DFT results

With r2SCAN meta-GGA, we obtain for a 2D sheet of Ge3 H1 an electron affinity (EA) of 4.16 eV.